Computed values

Formula & Symmetry & Method & Result \\
\hline
RhZn3K2F12 & C2/m, No. 12 & HSE06 hybrid DFT & magnitude of the largest Rh magnetic moment within atomic spheres 0.62 μB \\
FeSeO4 & Cmcm, No. 63 & HSE06 hybrid DFT & magnitude of the largest Fe magnetic moment within atomic spheres 3.46 μB \\
VCoKCl6 & C2, No. 5 & HSE06 hybrid DFT & magnitude of the largest Co magnetic moment within atomic spheres 2.68 μB; magnitude of the largest V magnetic moment within atomic spheres 1.75 μB \\
KNa2ZrF8 & P2/m & HSE06 hybrid DFT & magnitude of the largest F magnetic moment within atomic spheres 0.48 μB \\
Cs2MnAuCl6 & I4/mmm & HSE06 hybrid DFT & magnitude of the largest Mn magnetic moment within atomic spheres 4.28 μB; magnitude of the largest Au magnetic moment within atomic spheres 0.39 μB \\
MnCeBr6 & P-31m, No. 162 & HSE06 hybrid DFT & magnitude of the largest Mn magnetic moment within atomic spheres 4.53 μB \\
VMgRbI6 & C2, No. 5 & HSE06 hybrid DFT & magnitude of the largest V magnetic moment within atomic spheres 1.98 μB \\
TiAuF6 & C2/m, No. 12 & HSE06 hybrid DFT & magnitude of the largest Au magnetic moment within atomic spheres 0.64 μB \\
CrPbCsCl6 & P312, No. 149 & HSE06 hybrid DFT & magnitude of the largest Cr magnetic moment within atomic spheres 2.77 μB \\
Ni3TiSb2P6O24 & R3, No. 146 & HSE06 hybrid DFT & magnitude of the largest Ni magnetic moment within atomic spheres 1.74 μB \\
CrBiO4 & P2/c, No. 13 & HSE06 hybrid DFT & magnitude of the largest Cr magnetic moment within atomic spheres 1.53 μB \\
AgCa3O4 & Cmmm, No. 65 & HSE06 hybrid DFT & magnitude of the largest Ag magnetic moment within atomic spheres 0.42 μB; magnitude of the largest O magnetic moment within atomic spheres 0.17 μB \\
MnPbKBr6 & P-31c, No. 163 & HSE06 hybrid DFT & magnitude of the largest Mn magnetic moment within atomic spheres 4.55 μB; magnitude of the largest Pb magnetic moment within atomic spheres 0.17 μB \\
CeMgPd2As2 & P-3m1 & HSE06 hybrid DFT & magnitude of the largest Ce magnetic moment within atomic spheres 0.97 μB \\
MnTl2I2Br4 & C2/m, No. 12 & HSE06 hybrid DFT & magnitude of the largest Mn magnetic moment within atomic spheres 3.85 μB; magnitude of the largest I magnetic moment within atomic spheres 0.26 μB \\
HgNaRb2F6 & I4/mmm, No. 139 & HSE06 hybrid DFT & magnitude of the largest Hg magnetic moment within atomic spheres 0.37 μB; magnitude of the largest F magnetic moment within atomic spheres 0.17 μB \\